Cu5Pd7La (Imm2) by r²SCAN => shear modulus μ 51 GPa, modulus of elasticity in tension 137 GPa
2H-GaAgO2 (P63/mmc) by r²SCAN => shear modulus μ 49 GPa, modulus of elasticity in tension 133 GPa